Calculated properties

crystal & symmetry & case & experiment & functional & theoretical bandgap energy [eV] \\
\hline
Zr$_{10}$AlPb$_{6}$Sn & P$\bar{3}$1m, trigonal & +1.5% uniaxial strain along [11-20] & - & r²SCAN & 0.00 \\
HfWO$_{4}$ & Pc, monoclinic & -2.25% biaxial strain in the (100) plane & - & GGA-PBE & 0.00 \\
chalcopyrite cadmium germanium phosphide & I$\bar{4}$2d, tetragonal & - & band gap 1.72 eV (chalcopyrite) & HSE06@PBE & 1.57 \\
Sb$_{3}$B$_{4}$N$_{7}$ & Cm, monoclinic & at 2 GPa & - & r2SCAN+rVV10 & 0.21 \\